First-principles data

Q: What does r2SCAN give for the (10-10) surface of La7ScTi8Sb8O48 [P312] (remark: may be polar)?
A: The surface energy is 1.56 J/m².

Task: estimate the r2SCAN+rVV10 result for the (100) surface of Sc3SnB [Pm-3m].
Answer: surface energy 1.58 J/m²

Task: estimate the HSE06 result for monoclinic Mg₂S₃Zn [Cc, #9].
Answer: net moment 0.00 μB per atom

Task: estimate the r2SCAN result for V2Cr2C3 [Cmcm].
Answer: volume 9.4 Å³ per atom

Q: What does r2SCAN give for AcNi2Ge [R-3m]?
A: The energy of formation is -0.52 eV per atom.

Task: estimate the r2SCAN result for La3DyC8 [P4/mmm].
Answer: bulk modulus 102 GPa

Q: What does HSE06 give for BiCuOSe [P4/nmm]?
A: The complexity factor of the holes in HSE06 is 6.8, the hole mass in HSE06, in the lightest direction is 0.62 mₑ, the hole mass in HSE06, in the heaviest direction is 1.40 mₑ, the least vertical distance from the holes' band to the next, near its edge, in HSE06 is 0.20 eV, the assured complexity factor of the holes in HSE06 is 1.3 and the assured density-of-states mass of the holes in HSE06 is 0.97 mₑ.

Q: What does r2SCAN give for tetragonal Ga₂P₄SnZn [I4̄2m, #121]?
A: The volume is 21.4 Å³ per atom.